rhombohedral lanthanum aluminate, Al-site Gd (GdAl), with the pure elements as reservoirs / HSE (remark: the guest's 4f shell is frozen; not checked against measurements) / formation energy with Fermi level in mid gap 2.81 eV / most stable charge with Fermi level in mid gap 0.00 e / formation energy with Fermi level at valence band top (charge +1) 2.40 eV / formation energy with Fermi level at valence band top (charge 0) 2.81 eV
rhombohedral yttrium oxyfluoride, Y-site Li (LiY), with the pure elements as reservoirs / r²SCAN with HSE06 band edges (remark: not checked against measurements) / formation energy with Fermi level in mid gap 6.02 eV / most stable charge with Fermi level in mid gap -2 e
luzonite Ga₃AlAs₄, Ga-site Y (YGa), an ordered alloy, with the pure elements as reservoirs / r²SCAN with HSE06 band edges (remark: not checked against measurements) / formation energy with Fermi level in mid gap -0.48 eV / most stable charge with Fermi level in mid gap 0.00 e
tetragonal zinc orthostannate (P4₁22, #91), Sn-site Ga (GaSn), with the pure elements as reservoirs / HSE (remark: not checked against measurements) / formation energy with Fermi level in mid gap 0.77 eV / most stable charge with Fermi level in mid gap -1 e / formation energy with Fermi level at valence band top (charge +1) 0.60 eV / formation energy with Fermi level at valence band top (charge -1) 2.43 eV
triclinic Ge₄SeS₃ (P1̄, #2), Ge-site Ta (TaGe), an ordered alloy, on the 2i site with 3 S neighbours at a mean 2.44 Å, with the pure elements as reservoirs / rev-vdW-DF2 with HSE06 band edges (remark: not checked against measurements) / formation energy with Fermi level in mid gap 1.17 eV / most stable charge with Fermi level in mid gap 0.00 e
Al4Sb3As (P-43m), P on As's site, an ordered alloy, with the pure elements as reservoirs / rev-vdW-DF2 with HSE06 band edges (remark: not checked against measurements) / formation energy with Fermi level in mid gap -0.12 eV / most stable charge with Fermi level in mid gap 0.00 e
rhombohedral barium titanate, interstitial H atom (Hᵢ), with the pure elements as reservoirs / HSE (remark: a lower state may be missing; not checked against measurements) / formation energy with Fermi level in mid gap -0.28 eV
rock-salt lead selenide, interstitial Ag atom (Agᵢ), with the pure elements as reservoirs / r²SCAN+rVV10 with HSE06 band edges (remark: a lower state may be missing; not checked against measurements) / formation energy with Fermi level in mid gap 1.08 eV / most stable charge with Fermi level in mid gap 1 e
PbZrO3 (Pbam), N on O's site, on the 4f site with 2 Zr neighbours at a mean 2.05 Å, with the pure elements as reservoirs / rev-vdW-DF2 with HSE06 band edges (remark: not checked against measurements) / formation energy with Fermi level in mid gap 4.19 eV / most stable charge with Fermi level in mid gap -1 e
cubic In₃AlAs₄ (P4̄3m, #215), Al-site Ir (IrAl), an ordered alloy, with the pure elements as reservoirs / HSE (remark: a hybrid suits this metal reservoir poorly; not checked against measurements) / formation energy with Fermi level in mid gap 2.62 eV / most stable charge with Fermi level in mid gap 1 e / formation energy with Fermi level at valence band top (charge +2) 1.84 eV / formation energy with Fermi level at valence band top (charge +1) 2.10 eV / formation energy with Fermi level at valence band top (charge 0) 2.74 eV / formation energy with Fermi level at valence band top (charge -1) 3.66 eV
tetragonal PbTiO3 (P4mm), Rh on Ti's site, with the pure elements as reservoirs / r²SCAN with HSE06 band edges (remark: not checked against measurements) / formation energy with Fermi level in mid gap 7.91 eV / most stable charge with Fermi level in mid gap -1 e
cubic Zn₄SeS₃ (P4̄3m, #215), S-site I (IS), an ordered alloy, with the pure elements as reservoirs / r²SCAN with HSE06 band edges (remark: not converged with the cell's size; not checked against measurements) / formation energy with Fermi level in mid gap 1.27 eV / most stable charge with Fermi level in mid gap 1 e
alpha-antimony telluride, Sb-site Mn (MnSb), with the pure elements as reservoirs / r²SCAN+rVV10 with HSE06 band edges (remark: an unsure finite-size correction; not checked against measurements) / formation energy with Fermi level in mid gap -1.04 eV / most stable charge with Fermi level in mid gap -1 e
tetragonal InAlP₂ (P4̄m2, #115), interstitial K atom (Kᵢ), with the pure elements as reservoirs / r²SCAN with HSE06 band edges (remark: a lower state may be missing; not checked against measurements) / formation energy with Fermi level in mid gap 2.66 eV / most stable charge with Fermi level in mid gap 1 e
cubic Mg₃CdTe₄ (P4̄3m, #215), interstitial Na atom (Naᵢ), an ordered alloy, with the pure elements as reservoirs / rev-vdW-DF2 with HSE06 band edges (remark: a lower state may be missing; not checked against measurements) / formation energy with Fermi level in mid gap -0.50 eV / most stable charge with Fermi level in mid gap 1 e
MgZn3Se4 (P-43m), Ti on Zn's site, an ordered alloy, with the pure elements as reservoirs / r²SCAN with HSE06 band edges (remark: not checked against measurements) / formation energy with Fermi level in mid gap -0.28 eV / most stable charge with Fermi level in mid gap 1 e
GaAl3P4 (P-43m), Sb on Ga's site, an ordered alloy, with the pure elements as reservoirs / r²SCAN with HSE06 band edges (remark: not checked against measurements) / formation energy with Fermi level in mid gap 2.64 eV / most stable charge with Fermi level in mid gap 1 e
zinc-blende ZnS (F4̄3m, #216), Zn-site P (PZn), with the pure elements as reservoirs / HSE (remark: not checked against measurements) / formation energy with Fermi level in mid gap 4.29 eV / most stable charge with Fermi level in mid gap 1 e / formation energy with Fermi level at valence band top (charge +3) 0.81 eV / formation energy with Fermi level at valence band top (charge +1) 2.61 eV / formation energy with Fermi level at valence band top (charge 0) 4.51 eV / formation energy with Fermi level at valence band top (charge -1) 7.12 eV
rhombohedral lithium niobate (R3c, #161), Nb-site Re (ReNb), with the pure elements as reservoirs / r²SCAN with HSE06 band edges (remark: not checked against measurements) / formation energy with Fermi level in mid gap 3.58 eV / most stable charge with Fermi level in mid gap 2 e
ZrSiO4 (I41/amd), B on Zr's site, with the pure elements as reservoirs / rev-vdW-DF2 with HSE06 band edges (remark: not checked against measurements) / formation energy with Fermi level in mid gap 7.97 eV / most stable charge with Fermi level in mid gap -1 e
ceria (CeO2) (Fm-3m), Cu on the Ce site, atoms exchanged with reservoirs of the pure elements / rev-vdW-DF2 with HSE06 band edges (remark: not checked against measurements) / formation energy with Fermi level in mid gap 10.93 eV / most stable charge with Fermi level in mid gap -1 e